{"compound": "LiAu3S2", "space_group": "Pccm", "method": "r²SCAN+rVV10", "formation energy [eV/atom]": -0.4}
{"compound": "BiHgO2I", "space_group": "P2_1/m", "method": "r²SCAN+D4", "formation energy [eV/atom]": -0.8}
{"compound": "Ta2VNi3", "space_group": "P6_3/mmc", "method": "r2SCAN", "formation energy [eV/atom]": -0.3}
{"compound": "ScZrFe4", "space_group": "F-43m", "method": "r2SCAN", "maximum local magnetic moment [μB]": 2.51, "μ_0M [T]": 0.92, "absolute spin polarisation at the Fermi level [%]": 19, "energy by which FM order is favored over the best competing order [meV per magnetic atom]": 118}